First-principles data

| formula | space group | case | theory | remark | result |
|---|---|---|---|---|---|
| KCs3Te2Cl8I4 | P-4m2, no. 115 | - | HSE06 | doubtful: it includes the strain energy of another functional's geometry | ΔH_mix relative to Cs2TeCl4I2 (I4/mmm) and K2TeCl4I2 (I4/mmm) 1.423 meV/atom |
| Zn3Cu4 | I4/mmm, no. 139 | gallium dopant on a zinc site (next to 6 Cu and 8 Zn), 1-in-15 replacement | WC | doubtful: it includes the strain energy of another functional's geometry | energy of substitution 0.1 eV |
| IrLa6Te2 | P31m, no. 157 | neutral iridium-on-tellurium antisite, cell size N_atoms = 27 | HSE06 | - | density of states within about 0.4 eV of the Fermi energy 0.868 states/eV per atom |
| WV2Si6 | C222, no. 21 | neutral vanadium-on-silicon antisite (10-fold site), cell size N_atoms = 36 | vdW-DF2 | - | density of states within about 0.4 eV of the Fermi energy 0.429 states/eV per atom |
| LuYCl5F | I4mm, no. 107 | - | PET-MAD-S 1.6 (machine-learned potential) | - | highest Gamma-point phonon wavenumber of the calculated cell 459.8 1/cm |
| Sn4CuAu2Co | P2/m, no. 10 | cadmium dopant on a copper site, 1-in-4 replacement | HSE06 | - | energy of substitution 0.9 eV |
| AlIn3SbAs3 | Amm2, no. 38 | - | MS-PBEl | - | volume per atom 29 Å³ per atom |
| GaAgPdPt | P4mm, no. 99 | - | HSE06 | - | density of states within about 0.4 eV of the Fermi energy 0.220 states/eV per atom; Voigt–Reuss–Hill shear modulus 52.18 GPa; E_VRH 140.2 GPa; C11 227.9 GPa; C12 103.1 GPa; C13 123.8 GPa |
| SnRu4La4GeSi2 | I4mm, no. 107 | - | r2SCAN+SOC | - | calculated energy band gap 0.0 eV |
| Cu3Au2 | R-3m, no. 166 | (0001) surface plane, 10.7 Å thick | PBEsol+SOC | doubtful | vacuum work function 4.7 eV |
| Pt3Pd2Fe4 | Fmm2, no. 42 | - | MACE-MPA-0 (machine-learned potential) | - | volume per atom 14 Å³ per atom |
| TlBaSb | P63mc, no. 186 | (10-10) surface plane, 16.7 Å thick | r²SCAN | doubtful: it includes the strain energy of another functional's geometry | specific surface energy 0.7 J/m^2 |